the aqueous cleavage of the Si-N bond of SiF3-N(CH3)SiH3 (a cluster model of SiCN) by F⁻, 3 further explicit waters, etchant at 1 mol/L, associative path
functional: ωB97M-V/C-PCM//B3LYP-D4
remark: this method missed its lab check; no saddle was found, so a constrained structure stands in for it; in ωB97M-V/SMD it lies below a neighboring minimum, so is no barrier from that side
Gibbs energy of the first transition state relative to the separated reactants (Si-F forms, 25 °C): 38.9 kJ/mol

aqueous-phase Si–Cl bond breaking induced by the HF₂⁻ ion in Si(SiH₃)₃–Cl (model cluster for halogen-etched silicon), 6 further explicit waters, etchant at 1 mol/L, associative path
functional: ωB97M-V/C-PCM//B3LYP-D4
remark: this method missed its lab check; no saddle was found, so a constrained structure stands in for it
Gibbs energy of the first transition state relative to the separated reactants (Si-F forms and H transfer, 25 °C): 52.4 kJ/mol
Gibbs energy of the second transition state relative to the separated reactants (Si-Cl breaks, 25 °C): -5.4 kJ/mol

the aqueous oxidation of the Si-C bond of SiF3-CH2SiH3 (a cluster model of SiC or SiCO) by H2SO5, 3 further explicit waters, etchant at 1 mol/L, its parts already together, multistep oxidation
functional: r2SCAN-D4/SMD//B3LYP-D4
remark: this method missed its lab check; in ωB97M-V/SMD it lies below a neighboring minimum, so is no barrier from that side
Gibbs energy of the first transition state relative to the separated reactants (Si-O forms and H transfer, 25 °C): 52.7 kJ/mol

aqueous cleavage of the Sn-O bond of Sn(CH3)(OH)2-OSn(OH)2CH3 (a cluster model of a tin-oxo resist) by two HF, 3 further explicit waters, etchant at 1 mol/L, its parts already together, a path on which the metal first binds the new group
functional: PBE0-D3(BJ)/SMD//B3LYP-D4
remark: this method missed its lab check; includes the metal's uptake of water; the metal may hold too few waters; forms with a further bridge, which can be much lower, were left out
Gibbs energy of the first transition state relative to the separated reactants (Sn-F forms and H transfer, 25 °C): -6.0 kJ/mol
Gibbs energy of the first intermediate relative to the separated reactants (with the bond whole and a new group other than water on the metal, 25 °C): -43.3 kJ/mol
Gibbs energy of the second transition state relative to the separated reactants (Sn-F forms and H transfer, 25 °C): -28.8 kJ/mol
Gibbs energy of the second intermediate relative to the separated reactants (with the bond whole and a new group other than water on the metal, 25 °C): -64.7 kJ/mol
Gibbs energy of the third transition state relative to the separated reactants (Sn-O breaks, 25 °C): -35.1 kJ/mol

aqueous oxidation of the Si-Si bond of Si(OH)-Si at a corner of a ten-atom cage cut from silicon and capped with H, as on a (111) face (a cluster model of silicon) by H2SO5, 3 further explicit waters, etchant at 1 mol/L, its parts already together, multistep oxidation
functional: PBE0-D3(BJ)/SMD//B3LYP-D4
remark: this method missed its lab check; in ωB97M-V/SMD it lies below a neighboring minimum, so is no barrier from that side
Gibbs energy of the first transition state relative to the separated reactants (Si-O forms and 2 H transfers, 25 °C): 78.3 kJ/mol

aqueous cleavage of the Si-O bond of Si-OH at a corner of the cube Si8O12, whose other corners bear H (a cluster model of SiO2) by HF, 3 further explicit waters, etchant at 1 mol/L, associative path
functional: PBE0-D3(BJ)/SMD//B3LYP-D4
remark: this method missed its lab check
Gibbs energy of the first transition state relative to the separated reactants (Si-F forms and 2 H transfers, 25 °C): 61.0 kJ/mol
Gibbs energy of the first intermediate relative to the separated reactants (adduct, 25 °C): 58.2 kJ/mol
Gibbs energy of the second transition state relative to the separated reactants (2 H transfers, 25 °C): 63.5 kJ/mol
Gibbs energy of the second intermediate relative to the separated reactants (adduct, 25 °C): 50.6 kJ/mol

reaction of the F⁻ anion with the silicon nitride model compound SiF₃-N(SiH₃)₂ to break the Si–N bond under aqueous conditions, 1 further explicit water, etchant at 1 mol/L, associative path
functional: DLPNO-CCSD(T)/CBS//B3LYP-D4 plus ωB97M-V/SMD solvation
remark: this method missed its lab check; in ωB97M-V/SMD it lies below a neighboring minimum, so is no barrier from that side; with so few waters the separated reactants lie too high, so the etchant seems too reactive
Gibbs energy of the first transition state relative to the separated reactants (Si-F forms, 25 °C): 32.6 kJ/mol

the aqueous oxidation of the Si-Si bond of Si(SiH3)(OH)2-SiH3 (a cluster model of silicon) by H2O2, 4 further explicit waters, etchant at 1 mol/L, multistep oxidation
functional: PBE0-D3(BJ)/SMD//B3LYP-D4
remark: this method missed its lab check; in ωB97M-V/SMD it lies below a neighboring minimum, so is no barrier from that side
Gibbs energy of the first transition state relative to the separated reactants (Si-O forms and H transfer, 25 °C): 63.6 kJ/mol

the aqueous cleavage of the Si-N bond of Si(NH2)F2-NHSiH3 (a cluster model of silicon nitride) by HF with H3PO4, 3 further explicit waters, etchant at 1 mol/L, its parts already together, associative path
functional: PBE0-D3(BJ)/SMD//B3LYP-D4
remark: this method missed its lab check; no saddle was found, so a constrained structure stands in for it
Gibbs energy of the first transition state relative to the separated reactants (Si-O forms and H transfer, 25 °C): 38.7 kJ/mol

H₂O₂/F⁻ oxidation of the Ge-Ge bond in Ge(GeH₃)₂(OH)-GeH₃, a cluster model of germanium, in water, 3 further explicit waters, etchant at 1 mol/L, its parts already together, multistep oxidation
functional: LC-ωPBE-D3(BJ)/SMD//B3LYP-D4
remark: this method missed its lab check; in ωB97M-V/SMD it lies below a neighboring minimum, so is no barrier from that side
Gibbs energy of the first transition state relative to the separated reactants (Ge-O forms and 2 H transfers, 25 °C): 63.2 kJ/mol

Si-N cleavage reaction in the SiN_x wet etch by aqueous HF (model cluster SiF₃-N(SiH₃)₂), 6 further explicit waters, etchant at 1 mol/L, associative path
functional: LC-ωPBE-D3(BJ)/SMD//B3LYP-D4
remark: this method missed its lab check; no saddle was found, so a constrained structure stands in for it
Gibbs energy of the first transition state relative to the separated reactants (Si-F forms and H transfer, 25 °C): 32.6 kJ/mol

Si-Ge bond breaking by HF(aq) in SiGe modeled as a SiF₃-Ge(GeH₃)₃ cluster, 3 further explicit waters, etchant at 1 mol/L, associative path
functional: PBE0-D3(BJ)/SMD//B3LYP-D4
remark: this method missed its lab check; in ωB97M-V/SMD it lies below a neighboring minimum, so is no barrier from that side
Gibbs energy of the first transition state relative to the separated reactants (Si-F forms and H transfer, 25 °C): 33.6 kJ/mol

Ge–O bond cleavage by F⁻ in the germanium silicate cluster model GeF₃-OSi(OH)₃ in aqueous solution, 3 further explicit waters, etchant at 1 mol/L, associative path
functional: ωB97M-V/SMD//B3LYP-D4
remark: this method missed its lab check; no saddle was found, so a constrained structure stands in for it; in ωB97M-V/SMD it lies below a neighboring minimum, so is no barrier from that side
Gibbs energy of the first transition state relative to the separated reactants (Ge-F forms, 25 °C): 8.9 kJ/mol

aqueous silicon–hydrogen bond oxidation in the SiH(SiH₃)₂–H cluster model of Si with HO₂⁻ as the oxidant, no further explicit waters, etchant at 1 mol/L, multistep oxidation
functional: ωB97M-V/SMD//B3LYP-D4
remark: this method missed its lab check; in ωB97M-V/SMD it lies below a neighboring minimum, so is no barrier from that side; with so few waters the separated reactants lie too high, so the etchant seems too reactive
Gibbs energy of the first transition state relative to the separated reactants (Si-O forms, 25 °C): 21.9 kJ/mol

reaction of the F⁻ anion with SiH₂(GeH₃)–OH (model compound for SiGe) that cleaves the Si–O linkage in water, 3 further explicit waters, etchant at 1 mol/L, associative path
functional: ωB97M-V/C-PCM//B3LYP-D4
remark: this method missed its lab check; no saddle was found, so a constrained structure stands in for it
Gibbs energy of the first transition state relative to the separated reactants (Si-F forms, 25 °C): 47.2 kJ/mol
Gibbs energy of the second transition state relative to the separated reactants (Si-O breaks and H transfer, 25 °C): 90.3 kJ/mol

solution-phase Si-Si bond oxidation of SiH(SiH₃)₂-SiH₃ (Si cluster model, oxidizer: H₂O₂, solvent: water), 4 further explicit waters, etchant at 1 mol/L, multistep oxidation
functional: r2SCAN-D4/SMD//B3LYP-D4
remark: this method missed its lab check; no saddle was found, so a constrained structure stands in for it
Gibbs energy of the first transition state relative to the separated reactants (Si-O forms, 25 °C): 91.4 kJ/mol